Relaxed structures from a DFT study of interstitial O near the interface of amorphous SiO2 on monolayer MoS2

They can include metastable forms and reference structures, such as a clean host or a free molecule. Learned potentials proposed many of the starting structures, and made any amorphous part.

A periodic cell (H8Mo16O87S32Si41), relaxed in r2SCAN+rVV10:
184
Lattice="12.6898 0 0 0 10.9897 0 0 0 22.2049" pbc="T T T"
S 0.894 -0.001 1.473
S 5.659 2.749 1.467
S 8.831 2.74 1.467
S 12.001 2.745 1.464
S 2.48 2.755 1.466
S 0.9 5.497 1.472
S 4.071 5.492 1.48
S 7.239 5.485 1.479
S 10.419 5.489 1.472
S 2.494 8.235 1.505
S 5.657 8.237 1.475
S 8.831 8.244 1.474
S 11.992 8.231 1.48
S 4.064 10.989 1.466
S 7.238 10.986 1.467
S 10.414 10.98 1.465
Mo 0.898 1.831 3.024
Mo 4.069 1.835 3.017
Mo 7.244 1.828 3.025
Mo 10.415 1.824 3.023
Mo 2.484 4.579 3.033
Mo 5.654 4.573 3.034
Mo 8.833 4.568 3.026
Mo 12.002 4.577 3.024
Mo 0.892 7.321 3.038
Mo 4.077 7.316 3.04
Mo 7.25 7.322 3.026
Mo 10.41 7.319 3.032
Mo 2.482 10.082 3.035
Mo 5.652 10.077 3.026
Mo 8.824 10.067 3.025
Mo 11.999 10.068 3.028
S 0.891 0.004 4.59
S 4.067 0.019 4.574
S 2.484 2.743 4.583
S 5.655 2.739 4.584
S 8.833 2.737 4.585
S 12.002 2.749 4.568
S 0.892 5.489 4.593
S 4.071 5.486 4.596
S 7.248 5.487 4.585
S 10.412 5.484 4.582
S 2.484 8.244 4.592
S 5.667 8.238 4.577
S 8.825 8.238 4.588
S 11.994 8.238 4.592
S 7.239 10.989 4.585
S 10.405 10.976 4.568
H 4.747 8.854 6.72
O 11.023 1.382 7.107
H 11.865 6.737 7.12
O 4.543 9.626 7.259
H 10.745 0.534 7.469
O 11.036 3.97 7.625
O 11.11 6.663 7.712
H 10.207 8.38 7.708
O 9.65 9.172 7.791
O 0.615 2.622 7.898
Si 11.666 2.537 8.028
O 7.104 9.759 8.039
Si 5.555 9.977 8.465
Si 10.958 5.285 8.578
Si 8.361 9.035 8.761
O 5.267 0.516 8.891
O 3.052 1.962 8.865
O 8.008 7.492 9.083
Si 1.504 2.2 9.198
O 5.4 3.082 9.33
O 6.874 5.139 9.346
O 9.509 5.348 9.263
Si 4.511 1.764 9.553
O 11.358 2.233 9.613
O 12.147 5.151 9.655
O 5.298 8.999 9.729
O 0.832 0.807 9.755
Si 8.138 6.044 9.754
O 4.346 5.424 9.951
Si 5.637 4.462 10.122
O 8.626 9.776 10.175
Si 12.06 1.025 10.45
O 1.308 3.34 10.355
O 1.799 5.889 10.447
O 11.077 10.733 10.394
Si 0.645 4.786 10.678
Si 3.298 6.094 10.967
O 9.003 1.216 11.147
O 3.516 7.665 11.116
Si 4.477 8.935 11.105
Si 9.593 10.685 11.063
O 4.368 1.641 11.166
O 3.503 10.214 11.277
O 8.1 6.052 11.377
O 5.835 4.28 11.729
O 12.372 1.416 11.991
O 10.542 5.999 11.963
Si 3.722 0.556 12.177
O 9.11 3.666 12.174
O 0.113 4.92 12.211
O 5.549 8.885 12.323
Si 8.556 2.156 12.398
Si 9.135 5.291 12.352
O 3.605 5.382 12.442
O 6.933 2.137 12.499
O 0.736 10.045 12.56
O 9.685 10.098 12.578
O 2.309 1.144 12.681
O 12.572 7.568 12.784
Si 0.786 0.651 12.896
Si 11.886 6.1 12.855
Si 5.97 3.33 13.033
O 2.426 5.735 13.225
O 4.728 0.131 13.383
Si 0.629 8.775 13.553
Si 5.795 9.902 13.561
O 7.298 10.45 13.595
O 9.102 1.381 13.733
O 4.569 2.861 13.738
Si 8.866 10.755 13.829
O 8.879 5.615 13.905
O 2.124 8.275 13.98
O 6.791 4.015 14.271
O 0.37 0.901 14.429
O 11.432 5.94 14.408
Si 2.627 6.811 14.454
O 5.576 9.111 14.943
O 12.589 9.335 14.911
Si 9.937 6.052 15.045
O 4.164 6.854 14.961
O 9.379 10.133 15.211
Si 4.013 2.934 15.276
O 2.798 3.974 15.412
O 9.397 7.511 15.498
O 1.59 6.238 15.567
Si 0.198 10.784 15.598
O 3.475 1.498 15.794
Si 6.766 3.736 15.871
Si 4.872 7.998 15.863
O 5.217 3.438 16.244
O 7.656 2.433 16.308
O 9.937 5.025 16.29
Si 9.289 8.921 16.275
Si 1.861 4.857 16.38
O 1.586 10.73 16.427
O 11.734 0.331 16.552
O 7.369 4.981 16.725
O 3.696 8.72 16.71
O 0.524 4.016 16.787
O 5.966 7.43 16.926
Si 2.609 0.855 17.001
O 7.904 9.14 17.119
O 10.563 8.941 17.251
Si 8.83 4.961 17.469
O 9.559 1.147 17.663
O 1.811 1.987 17.833
Si 8.321 2.164 17.78
O 2.621 5.228 17.771
Si 11.118 0.869 17.938
O 3.594 0.073 18.016
Si 6.701 8.445 17.982
Si 0.588 3.028 18.096
Si 3.861 9.47 18.137
O 8.907 3.588 18.317
O 11.909 2.22 18.372
O 9.128 6.218 18.411
O 5.459 9.371 18.534
H 6.636 0.919 18.628
O 12.687 8.514 18.736
Si 11.169 9.09 18.739
O 7.218 1.652 18.844
O 2.754 8.801 19.107
O 11.24 10.689 19.064
Si 2.093 5.171 19.319
O 7.413 7.867 19.314
O 0.974 3.972 19.362
Si 8.889 7.241 19.641
Si 1.323 8.201 19.632
O 1.465 6.592 19.733
O 10.123 8.302 19.71
H 3.733 4.03 20.329
O 3.304 4.888 20.351
O 8.87 6.506 21.072
O 0.982 8.886 21.052
H 8.087 6.016 21.342
H 1.656 8.835 21.741

A periodic cell (H8Mo16O87S32Si41), relaxed in r2SCAN+rVV10:
184
Lattice="12.6898 0 0 0 10.9897 0 0 0 22.2049" pbc="T T T"
S 2.421 2.727 1.506
S 5.597 2.72 1.504
S 8.772 2.715 1.502
S 11.944 2.721 1.503
S 0.84 5.471 1.507
S 4.008 5.465 1.507
S 7.182 5.459 1.506
S 10.362 5.465 1.505
S 2.43 8.213 1.525
S 5.596 8.215 1.503
S 8.774 8.224 1.504
S 11.937 8.213 1.509
S 0.834 10.971 1.517
S 4.005 10.965 1.504
S 7.179 10.964 1.503
S 10.356 10.958 1.502
Mo 0.84 1.809 3.066
Mo 4.01 1.808 3.058
Mo 7.184 1.804 3.061
Mo 10.357 1.801 3.061
Mo 5.595 4.549 3.062
Mo 8.774 4.545 3.058
Mo 2.425 4.553 3.068
Mo 11.943 4.555 3.058
Mo 0.835 7.299 3.067
Mo 4.014 7.293 3.064
Mo 7.192 7.297 3.051
Mo 10.352 7.298 3.062
Mo 8.764 10.045 3.06
Mo 11.939 10.046 3.065
Mo 2.424 10.054 3.071
Mo 5.594 10.052 3.06
S 2.427 2.721 4.623
S 5.597 2.719 4.62
S 8.773 2.716 4.62
S 11.943 2.731 4.604
S 0.833 5.468 4.626
S 4.013 5.465 4.624
S 7.188 5.465 4.612
S 10.352 5.464 4.614
S 2.426 8.216 4.623
S 5.608 8.208 4.6
S 8.764 8.212 4.617
S 11.936 8.213 4.624
S 0.834 10.968 4.628
S 4.009 10.975 4.617
S 7.179 10.964 4.619
S 10.344 10.955 4.607
H 4.968 8.704 6.844
O 11.194 1.305 7.142
H 11.839 6.625 7.167
O 4.696 9.469 7.362
H 10.876 0.474 7.509
O 11.027 3.899 7.679
H 10.301 8.285 7.698
O 11.074 6.582 7.751
O 9.776 9.102 7.753
O 0.693 2.686 7.921
O 7.278 9.823 8.006
Si 11.754 2.505 8.059
Si 5.733 10.076 8.437
O 5.355 0.649 8.601
Si 10.886 5.212 8.625
Si 8.498 9.044 8.742
O 3.169 2.125 8.853
O 8.089 7.528 9.131
Si 1.617 2.307 9.212
O 9.394 5.263 9.235
O 5.577 3.091 9.442
Si 4.634 1.786 9.477
O 6.678 5.389 9.46
O 11.469 2.192 9.645
O 12.047 5.106 9.744
O 1.011 0.887 9.787
Si 8.102 6.073 9.799
O 5.601 9.366 9.881
O 8.821 9.784 10.139
Si 5.587 4.489 10.238
O 4.095 5.09 10.209
O 1.378 3.452 10.356
O 1.705 6.056 10.389
O 11.29 10.69 10.433
Si 12.228 1.021 10.48
O 3.796 7.614 10.587
Si 0.647 4.864 10.678
O 4.494 1.418 11.045
Si 3.2 6.186 10.979
Si 4.59 8.917 11.039
O 9.216 1.186 11.133
Si 9.789 10.647 11.062
O 3.488 10.061 11.339
O 8.181 6.007 11.42
O 5.924 4.38 11.83
O 12.508 1.415 12.027
O 10.625 5.961 12.004
Si 3.809 0.451 12.142
O 9.251 3.618 12.196
O 0.262 4.998 12.265
O 7.075 2.137 12.364
Si 8.701 2.102 12.364
Si 9.226 5.242 12.379
O 5.505 8.666 12.361
O 3.19 5.996 12.595
O 0.843 10.031 12.591
O 9.809 10.045 12.574
O 2.435 1.115 12.666
O 12.556 7.612 12.785
Si 0.918 0.633 12.926
Si 11.957 6.117 12.903
Si 6.138 3.291 12.984
O 4.829 0.005 13.331
O 4.733 2.551 13.486
Si 5.843 9.741 13.534
O 7.361 10.269 13.492
Si 0.725 8.74 13.551
O 9.113 1.288 13.72
O 2.194 8.105 13.848
Si 8.903 10.654 13.791
O 8.964 5.524 13.943
Si 2.831 6.621 14.038
O 3.938 3.578 14.179
O 6.825 3.925 14.304
O 0.513 0.869 14.465
O 11.505 5.953 14.457
O 1.729 5.698 14.83
O 4.173 6.755 14.946
O 5.616 9.009 14.946
O 0.065 9.289 14.946
Si 10.003 6.009 15.085
O 9.372 10.06 15.201
O 9.422 7.449 15.53
Si 0.284 10.754 15.627
Si 3.984 3.106 15.771
Si 4.849 7.914 15.849
Si 6.919 3.64 15.894
O 3.399 1.626 15.989
O 7.874 2.379 16.264
Si 1.685 4.987 16.282
O 10.057 4.991 16.337
Si 9.282 8.869 16.288
O 5.447 3.23 16.408
O 11.767 0.29 16.526
O 3.109 4.232 16.498
O 1.617 10.722 16.538
O 0.559 3.834 16.566
O 7.493 4.915 16.726
O 3.702 8.688 16.693
O 5.931 7.331 16.927
O 7.881 9.054 17.109
Si 2.595 0.852 17.165
O 10.549 8.934 17.272
Si 8.938 4.903 17.506
O 1.627 6.048 17.505
O 9.591 1.031 17.703
Si 8.413 2.108 17.785
Si 11.168 0.83 17.924
O 1.774 1.941 18.029
Si 0.571 3.038 18.014
Si 6.683 8.347 17.971
O 3.626 0.025 18.089
Si 3.861 9.407 18.14
O 11.89 2.235 18.305
O 9.014 3.52 18.338
O 9.21 6.155 18.462
O 5.455 9.277 18.54
H 6.667 0.913 18.591
O 7.234 1.662 18.792
H 3.845 4.602 18.806
O 12.667 8.483 18.773
Si 11.162 9.079 18.759
Si 1.817 5.502 19.049
O 2.74 8.742 19.1
O 11.312 10.675 19.07
O 0.878 4.159 19.153
O 7.41 7.76 19.291
O 3.363 5.179 19.404
Si 8.901 7.202 19.659
Si 1.292 8.286 19.713
O 10.095 8.31 19.725
O 1.371 6.691 20.037
O 0.977 9.166 21.029
O 8.878 6.5 21.105
H 8.101 6.002 21.376
H 1.663 9.232 21.7

A periodic cell (H8Mo16O87S32Si41, charge -2), relaxed in r2SCAN+rVV10:
184
Lattice="12.6898 0 0 0 10.9897 0 0 0 22.2049" pbc="T T T"
S 0.936 0.028 1.503
S 4.105 0.028 1.501
S 7.276 0.026 1.499
S 10.452 0.021 1.493
S 2.519 2.781 1.499
S 5.696 2.776 1.501
S 8.868 2.769 1.498
S 12.04 2.775 1.495
S 0.938 5.526 1.501
S 4.108 5.522 1.508
S 7.275 5.511 1.507
S 10.456 5.519 1.498
S 2.531 8.269 1.525
S 5.693 8.27 1.501
S 8.869 8.272 1.495
S 12.035 8.264 1.502
Mo 7.285 7.353 3.048
Mo 0.937 1.861 3.056
Mo 4.108 1.863 3.052
Mo 7.282 1.857 3.058
Mo 10.454 1.854 3.054
Mo 2.521 4.608 3.063
Mo 5.692 4.602 3.064
Mo 8.872 4.6 3.055
Mo 12.039 4.609 3.053
Mo 0.932 7.353 3.062
Mo 4.117 7.35 3.067
Mo 10.449 7.351 3.055
Mo 2.523 10.11 3.067
Mo 5.692 10.103 3.06
Mo 8.863 10.096 3.052
Mo 12.037 10.098 3.054
S 0.929 0.033 4.619
S 4.108 0.043 4.612
S 7.28 0.025 4.617
S 10.444 0.016 4.599
S 2.522 2.773 4.617
S 5.694 2.769 4.618
S 8.872 2.769 4.616
S 12.039 2.78 4.599
S 0.93 5.521 4.62
S 4.109 5.518 4.623
S 7.286 5.521 4.613
S 10.451 5.52 4.611
S 2.523 8.273 4.621
S 5.709 8.267 4.612
S 8.862 8.265 4.611
S 12.032 8.269 4.617
O 11.085 1.426 7.139
H 4.478 8.671 7.297
O 4.606 9.623 7.299
H 10.729 0.629 7.547
O 10.957 4.017 7.666
H 12.015 6.92 7.715
H 10.175 8.401 7.731
O 9.619 9.197 7.743
O 11.086 6.706 7.848
O 0.6 2.775 7.919
Si 11.662 2.617 8.076
O 7.149 9.926 8.071
Si 5.592 10.165 8.486
O 5.274 0.741 8.667
Si 10.82 5.301 8.663
O 3.047 2.121 8.83
Si 8.364 9.116 8.778
O 7.966 7.582 9.081
Si 1.515 2.332 9.212
O 9.305 5.353 9.184
O 5.347 3.242 9.373
O 6.611 5.409 9.43
Si 4.511 1.878 9.539
O 11.36 2.294 9.647
O 0.853 0.917 9.714
O 11.969 5.13 9.775
Si 7.998 6.133 9.778
O 5.367 9.317 9.822
O 4.087 5.377 10.225
O 8.725 9.784 10.194
Si 5.495 4.574 10.281
O 1.285 3.461 10.373
O 1.604 6.062 10.395
O 11.132 10.796 10.375
Si 12.106 1.092 10.47
Si 0.566 4.874 10.725
O 3.411 7.864 10.699
Si 3.075 6.335 11.027
O 4.375 1.588 11.089
Si 4.402 9.067 11.106
Si 9.66 10.735 11.082
O 9.017 1.23 11.15
O 8.101 6.097 11.386
O 3.547 10.346 11.488
O 5.855 4.38 11.823
O 12.446 1.461 11.998
O 10.509 5.926 12.02
O 6.798 2.185 12.245
O 9.062 3.637 12.163
O 0.157 5.002 12.299
O 5.423 8.598 12.29
Si 8.385 2.151 12.37
Si 9.069 5.244 12.362
Si 3.922 0.746 12.457
O 3.035 6.061 12.621
O 0.697 10.059 12.555
O 9.811 10.138 12.586
O 2.345 1.156 12.761
O 12.447 7.603 12.819
Si 0.845 0.658 12.916
Si 11.828 6.112 12.936
Si 5.811 3.329 13.125
O 4.545 2.133 13.431
O 7.347 10.127 13.366
Si 0.626 8.773 13.528
Si 5.836 9.586 13.519
O 4.791 10.787 13.536
O 8.875 1.309 13.707
O 2.124 8.211 13.799
Si 8.808 10.678 13.766
O 8.762 5.575 13.908
O 4.775 4.228 14.113
Si 2.707 6.711 14.063
O 7.046 3.387 14.323
O 0.334 0.882 14.432
O 11.321 5.932 14.47
O 1.5 5.938 14.862
O 5.816 8.732 14.889
O 12.661 9.301 14.937
Si 4.061 2.929 14.955
O 4.018 6.792 15.009
Si 9.805 6.002 15.061
O 9.268 10.092 15.195
O 2.667 3.716 15.321
O 3.391 1.431 15.526
O 9.277 7.461 15.515
Si 0.193 10.774 15.603
Si 4.855 7.872 15.847
Si 6.736 3.338 15.903
Si 1.711 4.773 15.981
O 5.197 2.974 16.22
O 9.804 4.973 16.305
Si 9.192 8.886 16.259
O 11.659 0.274 16.518
O 1.533 10.772 16.499
O 7.652 2.13 16.556
O 0.388 3.967 16.551
O 3.772 8.846 16.566
O 7.241 4.677 16.745
Si 2.65 0.934 16.828
O 5.843 7.334 17.051
O 7.828 9.075 17.139
O 10.493 8.912 17.215
O 2.339 5.496 17.315
Si 8.686 4.837 17.468
O 1.897 2.1 17.687
O 3.64 0.179 17.893
O 9.618 1.062 17.935
Si 0.606 3.051 17.896
Si 11.194 0.793 17.966
Si 8.354 2.05 18
Si 6.615 8.416 18.01
Si 3.858 9.578 18.002
O 12.018 2.148 18.33
O 8.919 3.532 18.403
O 8.893 6.151 18.381
O 5.411 9.4 18.533
O 12.648 8.33 18.673
Si 11.161 8.993 18.677
H 6.562 1.044 18.859
Si 2.132 5.251 18.907
O 2.699 8.916 18.937
O 11.386 10.568 19.05
O 0.981 4.1 19.092
H 4.076 4.207 19.094
O 7.319 1.559 19.155
O 7.345 7.897 19.37
Si 1.357 8.188 19.502
O 3.534 4.817 19.605
O 1.667 6.607 19.648
Si 8.806 7.203 19.599
O 10.089 8.213 19.643
O 8.836 6.478 21.049
O 1.013 8.842 20.951
H 8.114 5.875 21.245
H 1.761 8.992 21.536

A periodic cell (H8Mo16O87S32Si41, charge -2), relaxed in r2SCAN+rVV10:
184
Lattice="12.6898 0 0 0 10.9897 0 0 0 22.2049" pbc="T T T"
S 0.83 0.035 1.603
S 3.996 0.036 1.604
S 7.167 0.035 1.597
S 10.346 0.029 1.589
S 2.414 2.788 1.6
S 5.587 2.783 1.599
S 8.761 2.776 1.592
S 11.935 2.782 1.59
S 0.833 5.536 1.598
S 4 5.531 1.606
S 7.168 5.52 1.597
S 10.348 5.53 1.589
S 2.425 8.278 1.632
S 5.583 8.28 1.598
S 8.763 8.285 1.59
S 11.929 8.274 1.6
Mo 10.348 1.862 3.148
Mo 8.765 4.609 3.147
Mo 11.932 4.618 3.146
Mo 7.179 7.361 3.14
Mo 10.342 7.36 3.15
Mo 8.756 10.105 3.148
Mo 0.83 1.869 3.154
Mo 4.001 1.87 3.155
Mo 7.176 1.866 3.154
Mo 2.414 4.616 3.162
Mo 5.586 4.611 3.159
Mo 0.824 7.361 3.163
Mo 4.01 7.358 3.167
Mo 2.415 10.118 3.171
Mo 5.585 10.111 3.16
Mo 11.93 10.107 3.154
S 0.819 0.042 4.721
S 4.003 0.049 4.717
S 7.175 0.036 4.713
S 10.335 0.026 4.696
S 2.413 2.782 4.716
S 5.59 2.78 4.716
S 8.767 2.779 4.71
S 11.932 2.792 4.691
S 0.82 5.528 4.718
S 4.003 5.525 4.722
S 7.181 5.53 4.705
S 10.342 5.527 4.703
S 2.415 8.279 4.723
S 5.606 8.273 4.706
S 8.753 8.272 4.702
S 11.922 8.277 4.715
O 11.118 1.395 7.196
H 4.455 8.507 7.375
O 4.489 9.466 7.431
H 10.855 0.58 7.64
O 10.986 3.986 7.701
H 10.148 8.273 7.688
O 9.597 9.076 7.676
O 11.111 6.68 7.843
H 12.03 6.966 7.827
O 0.644 2.77 7.933
O 7.1 9.789 7.959
Si 11.709 2.592 8.124
Si 5.583 10.074 8.475
O 5.246 0.656 8.592
Si 10.865 5.281 8.68
Si 8.352 9.07 8.716
O 3.096 2.156 8.85
Si 1.544 2.337 9.242
O 9.345 5.336 9.21
O 7.972 7.561 9.155
O 5.526 3.088 9.429
Si 4.548 1.805 9.497
O 6.654 5.363 9.473
O 0.91 0.915 9.733
O 11.434 2.284 9.689
O 12.028 5.157 9.777
Si 8.046 6.102 9.821
O 5.499 9.358 9.908
O 8.692 9.893 10.047
O 4.068 5.119 10.142
Si 5.54 4.478 10.248
O 11.136 10.805 10.331
O 1.339 3.488 10.376
O 1.681 6.062 10.414
Si 12.172 1.064 10.546
Si 0.609 4.887 10.749
O 3.768 7.606 10.67
Si 3.177 6.157 11.008
Si 9.665 10.739 11.002
O 9.068 1.266 11.091
O 4.421 1.454 11.057
Si 4.492 8.956 11.107
O 3.386 10.104 11.322
O 8.149 6.047 11.43
O 5.826 4.377 11.842
O 12.455 1.506 12.036
O 10.607 6.044 12.007
Si 3.632 0.51 12.138
O 9.213 3.676 12.155
O 0.203 5.041 12.309
O 0.416 10.101 12.254
O 7.007 2.207 12.41
Si 8.631 2.175 12.357
Si 9.23 5.294 12.376
O 5.439 8.776 12.409
O 2.274 1.258 12.509
O 9.627 10.094 12.49
O 3.221 5.832 12.598
O 12.622 7.682 12.722
Si 11.96 6.267 12.912
Si 0.827 0.562 13.021
Si 6.062 3.343 13.057
O 4.71 0.13 13.306
O 2.263 8.121 13.422
Si 0.806 8.984 13.438
Si 5.721 9.887 13.569
O 7.246 10.402 13.563
O 9.074 1.351 13.695
O 4.69 2.797 13.718
Si 8.826 10.724 13.764
O 8.938 5.549 13.932
Si 2.775 6.704 13.91
O 1.717 10.401 14.13
O 6.866 4.007 14.31
O 0.088 1.021 14.439
O 11.447 6.077 14.455
O 1.6 5.981 14.794
O 4.108 6.835 14.864
O 12.605 9.144 14.862
O 5.464 9.161 14.981
Si 9.955 6.088 15.065
O 9.326 10.1 15.149
Si 4.106 2.853 15.236
O 2.903 3.89 15.257
Si 0.421 10.663 15.382
O 9.26 7.487 15.49
O 3.603 1.417 15.747
Si 4.741 7.976 15.805
Si 6.816 3.716 15.904
Si 1.8 4.843 15.922
O 5.263 3.414 16.249
Si 9.206 8.917 16.229
O 7.693 2.397 16.289
O 9.995 5.082 16.336
O 0.534 3.92 16.379
O 11.833 10.954 16.457
O 1.56 10.823 16.604
O 3.597 8.674 16.72
O 7.425 4.931 16.803
O 5.871 7.39 16.846
Si 2.682 0.884 16.973
O 7.791 9.163 17.035
O 2.352 5.534 17.299
O 10.41 8.841 17.282
O 9.701 1.108 17.41
Si 8.907 4.911 17.513
Si 11.254 0.735 17.69
Si 8.469 2.076 17.69
O 2.033 2.184 17.718
Si 0.643 3.04 17.761
Si 6.627 8.401 17.884
O 3.674 0.109 18.009
O 12.064 2.107 18.07
Si 3.813 9.489 18.103
O 9.032 3.491 18.278
H 6.836 0.781 18.532
O 5.403 9.296 18.517
O 9.182 6.085 18.569
Si 11.102 9.096 18.709
O 7.437 1.484 18.795
O 12.608 8.483 18.752
Si 2.03 5.275 18.876
O 0.865 4.132 18.959
O 11.206 10.695 18.986
O 2.68 8.924 19.121
O 7.391 7.796 19.182
H 3.845 4.069 19.288
O 1.536 6.618 19.605
Si 8.858 7.247 19.64
Si 1.284 8.216 19.585
O 3.378 4.819 19.665
O 10.072 8.326 19.741
O 8.728 6.649 21.144
O 0.947 8.764 21.078
H 7.974 6.078 21.316
H 1.69 8.807 21.688

A periodic cell (H8Mo16O87S32Si41, charge -1, net moment 1 μB), relaxed in r2SCAN+rVV10:
184
Lattice="12.6898 0 0 0 10.9897 0 0 0 22.2049" pbc="T T T"
S 0.88 0.027 1.497
S 4.049 0.028 1.493
S 7.221 0.026 1.49
S 10.398 0.021 1.487
S 2.465 2.78 1.491
S 5.641 2.774 1.491
S 8.814 2.768 1.488
S 11.986 2.774 1.487
S 0.884 5.527 1.493
S 4.052 5.52 1.497
S 7.222 5.511 1.496
S 10.403 5.52 1.49
S 2.475 8.268 1.521
S 5.639 8.269 1.492
S 8.816 8.275 1.49
S 11.978 8.264 1.498
Mo 0.883 1.86 3.048
Mo 4.053 1.862 3.045
Mo 7.228 1.857 3.048
Mo 10.4 1.854 3.046
Mo 8.818 4.599 3.045
Mo 11.986 4.609 3.044
Mo 7.233 7.351 3.039
Mo 10.394 7.35 3.05
Mo 8.808 10.097 3.046
Mo 2.467 4.607 3.054
Mo 5.638 4.601 3.052
Mo 4.061 7.347 3.057
Mo 0.877 7.352 3.057
Mo 2.468 10.11 3.06
Mo 5.637 10.104 3.051
Mo 11.983 10.098 3.05
S 0.875 0.033 4.613
S 4.054 0.041 4.606
S 7.224 0.028 4.607
S 10.388 0.018 4.592
S 2.468 2.773 4.608
S 5.641 2.771 4.607
S 8.817 2.769 4.606
S 11.986 2.782 4.589
S 0.875 5.52 4.612
S 4.055 5.517 4.613
S 7.231 5.519 4.601
S 10.396 5.517 4.602
S 2.469 8.271 4.613
S 5.654 8.263 4.596
S 8.807 8.265 4.604
S 11.977 8.267 4.612
H 4.741 8.618 7.044
O 11.146 1.394 7.118
O 4.599 9.525 7.328
H 11.919 6.802 7.418
H 10.775 0.595 7.509
O 10.977 3.992 7.653
H 10.205 8.342 7.705
O 9.668 9.153 7.734
O 11.04 6.674 7.79
O 0.636 2.762 7.92
Si 11.694 2.596 8.049
O 7.182 9.883 7.973
Si 5.638 10.121 8.422
O 5.252 0.686 8.589
Si 10.815 5.283 8.633
Si 8.388 9.093 8.726
O 3.091 2.157 8.889
O 7.966 7.569 9.07
Si 1.537 2.341 9.223
O 9.302 5.329 9.178
Si 4.56 1.809 9.519
O 5.516 3.096 9.497
O 6.586 5.402 9.471
O 11.375 2.28 9.622
O 0.885 0.922 9.744
O 11.973 5.149 9.75
Si 8.001 6.121 9.767
O 5.522 9.368 9.839
O 8.706 9.822 10.127
Si 5.563 4.478 10.341
O 4.043 5.041 10.324
O 1.275 3.463 10.379
O 1.648 6.047 10.365
O 11.138 10.787 10.383
Si 12.109 1.087 10.455
O 3.748 7.585 10.506
Si 0.567 4.888 10.695
Si 3.135 6.187 10.992
Si 4.518 8.891 10.998
Si 9.647 10.73 11.05
O 9.035 1.243 11.142
O 4.409 1.386 11.065
O 3.406 10.026 11.297
O 8.125 6.108 11.376
O 5.99 4.385 11.883
O 12.419 1.468 11.996
O 10.539 5.953 12.001
Si 3.726 0.399 12.146
O 9.115 3.661 12.181
O 0.182 5.023 12.275
O 5.455 8.612 12.298
O 6.888 2.196 12.396
Si 8.484 2.164 12.385
Si 9.105 5.278 12.356
O 0.669 10.057 12.544
O 9.733 10.11 12.55
O 2.342 1.077 12.63
O 3.042 6.109 12.602
O 12.466 7.612 12.82
Si 0.809 0.652 12.891
Si 11.852 6.12 12.924
Si 5.945 3.359 13.194
O 4.695 10.849 13.33
O 7.285 10.263 13.42
Si 0.623 8.782 13.537
Si 5.793 9.674 13.489
O 8.977 1.328 13.719
O 4.739 2.242 13.71
O 2.131 8.239 13.81
Si 8.807 10.697 13.766
O 8.804 5.622 13.899
O 4.612 4.228 13.972
Si 2.712 6.736 14.05
O 0.417 0.905 14.428
O 7.019 3.643 14.444
O 11.36 5.933 14.459
O 1.537 5.933 14.857
O 5.663 8.915 14.898
O 12.669 9.331 14.937
O 4.055 6.809 14.963
Si 4.074 2.945 15.133
Si 9.849 6.013 15.066
O 9.282 10.08 15.169
O 2.659 3.699 15.401
O 9.328 7.463 15.551
Si 0.242 10.796 15.605
O 3.548 1.449 15.722
Si 4.815 7.923 15.843
Si 6.756 3.529 16.031
Si 1.705 4.799 16.017
O 5.183 3.32 16.315
O 9.857 4.962 16.291
Si 9.216 8.901 16.267
O 11.723 0.319 16.515
O 1.598 10.764 16.47
O 7.575 2.239 16.623
O 0.387 3.986 16.57
O 3.707 8.793 16.642
Si 2.672 0.912 16.934
O 7.329 4.814 16.879
O 5.87 7.358 16.962
O 7.833 9.096 17.115
O 10.502 8.97 17.234
O 2.32 5.54 17.341
Si 8.821 4.88 17.531
O 1.853 2.071 17.722
O 9.607 1.074 17.805
Si 11.187 0.836 17.942
Si 0.589 3.066 17.919
O 3.614 0.128 18.008
Si 8.383 2.09 18.018
Si 6.635 8.395 17.975
Si 3.847 9.523 18.082
O 11.971 2.204 18.328
O 9.014 3.542 18.42
O 9.127 6.169 18.438
O 5.423 9.346 18.542
O 12.651 8.401 18.683
Si 11.164 9.058 18.702
Si 2.111 5.281 18.939
H 6.713 0.986 19.018
O 2.709 8.867 19.032
O 0.991 4.101 19.109
H 4.099 4.308 19.124
O 11.369 10.64 19.05
O 7.416 1.607 19.227
O 7.377 7.819 19.299
O 3.527 4.892 19.629
Si 8.867 7.23 19.626
Si 1.322 8.195 19.562
O 1.582 6.605 19.686
O 10.094 8.304 19.681
O 0.95 8.855 20.994
O 8.851 6.541 21.087
H 8.084 6.012 21.326
H 1.655 8.893 21.649
